Formula; Space group; System; Method; Remark; Result
reaction Si(OH)3-OAl(OH)2(H2O) + HF (aqueous Si–O cleavage, Al silicate cluster model); -; 1 M etchant, 3 more waters treated explicitly, associative channel; r²SCAN-D4/SMD//B3LYP-D4; "this method missed its lab check; in ωB97M-V/SMD it lies below a neighboring minimum, so is no barrier from that side; includes the metal's uptake of water; the metal may hold too few waters; forms with a further bridge, which can be much lower, were left out"; ΔG(TS2, 2 H transfers) vs. separated reactants at 25 °C 10.2 kJ/mol
Mo(110) with a terrace Cl coverage of 5.4 nm⁻²; -; etch step *MoO2 + *Cl → MoO2Cl(g) (the Mo is an adatom, and takes Cl from the terrace), surface unit cell of 1.12 nm²; r²SCAN+rVV10; -; "r(Mo-Cl) at the TS, bond formed 2.72 Å; Mo–Cl separation at the saddle point (shortest of 3 bonds broken in the reaction) 2.54 Å; length of the longest of 3 scissile Mo-Cl bonds in the transition-state geometry 3.92 Å; lower limit of the imaginary vibrational frequency at the transition state 72 cm^-1"
pseudomorphic W on Al(100); -; -; r²SCAN+rVV10; -; "biaxial misfit strain relative to the film's own bcc (100) plane (tensile positive) -10.8 %; biaxial misfit strain relative to fcc (100) at equal atomic volume (tensile positive) 0.2 %"
the reaction IrCl(CO)3* + AlCl2* → Ir(CO)3* + AlCl3* on Al/Ir-terminated IrAl(110); -; -; r²SCAN+rVV10//rev-vdW-DF2; this method puts whole depositions too far uphill; reaction energy E_rxn, non-interacting separate adsorbates -0.54 eV
gaseous SiFBr2; -; name: dibromofluorosilyl radical; B2GP-PLYP-D3(BJ)//ωB97X-D3(BJ); not checked against measurements; "IE_v 9.10 eV; electron affinity (vertical) 1.93 eV; EA_adiab 2.90 eV; vertical detachment energy of the anion 3.67 eV"
elementary step HCOO* + * → HCO* + O* on Rh(111); -; -; RPBE//rev-vdW-DF2; -; reaction barrier measured from the adsorbed reactant 1.40 eV
hexagonal ZnO (P63mc) with Be substituting for 6.25% of the Zn atoms (2.6×10²¹ cm⁻³); -; neutral dopants in a periodic supercell, undoped r2SCAN lattice parameters, without SOC; TASK on r²SCAN geometries; not checked against measurements; "conduction band velocity normalized to the undoped band's at the level one electron per dopant would reach (corrected for the dopant array's band folding) 0.96; conduction-band unfolding weight at the nominal Fermi energy for one electron per impurity 95 %; Be character of the CB (at E_F for 1 e⁻ per dopant) 1.1 %; wavefunction weight of the undoped conduction band on the replaced atom, at the nominal Fermi level for one electron per impurity atom 2.7 %"
amorphous In-Ga oxide (In:Ga = 1:2); -; "O vacancy (charge +1; the missing O was bonded to 2 In and 1 Ga; nearest metals Ga at 1.9 Å, In at 2.7 Å, Ga at 3.0 Å, Ga at 3.2 Å and In at 3.2 Å)"; hybrid DFT (HSE06); "not checked against measurements; a learned potential made the glass; it may ionize in a larger cell"; ΔE vs. the mean of the q+1 and q−1 charge states (state q never stable if ΔE > 0) 0.40 eV
gas-phase dissociative ionization e⁻ + Ni(OMe) → Ni⁺ + OCH3 + 2 e⁻; -; -; B2GP-PLYP-D3(BJ)//ωB97X-D3(BJ); "not checked against measurements; the double hybrid and the other functionals disagree; spin-contaminated; an electronic state is unsure"; thermodynamic threshold energy at 0 K 9.62 eV
tantalum disilicide; #180; H interstitial defect; r²SCAN + defect scattering theory; not checked against measurements; "direction-averaged residual resistivity per atomic percent in the dilute limit 3.24 μΩ cm per at.%; Δρ_0,a/c in the dilute limit 4.06 μΩ cm per at.%; specific residual resistivity along the c axis (dilute limit) 1.59 μΩ cm per at.%"
vacuum-separated HfO2 (110) slab containing 5 cation planes and constructed from the non-centrosymmetric orthorhombic structure (space group Pca2_1); -; polar along c, both faces bare; r²SCAN+rVV10; not checked against measurements; "mean bond distance from O to its 2 nearest-neighbor cations at the surface where the vacuum level is lower 2.01 Å; mean Bader (AIM) charge per O atom bonded to 2 cations at the face whose vacuum level lies lower -1.26 e; mean bond distance from O to its 3 nearest-neighbor cations at the surface where the vacuum level is lower 2.10 Å; mean Bader (AIM) charge per O atom bonded to 3 cations at the face whose vacuum level lies lower -1.31 e"
the reaction NH* + O* → OH* + N* on Mo/Si-terminated tetragonal MoSi2(110); -; -; r²SCAN+rVV10//rev-vdW-DF2; the same calculation in rev-vdW-DF2 missed its lab check; E_act vs. separately adsorbed reactants 1.19 eV